DFT results

zinc blende indium monophosphide, substitutional W on the In site ($\mathrm{W_{In}}$); r2SCAN+rVV10; d$_{min}$(W–P), q = +2: 2.34 angstrom; W off-site displacement, q = +2: 0.04 angstrom; d$_{min}$(W–P), q = +1: 2.38 angstrom; W off-site displacement, q = +1: 0.04 angstrom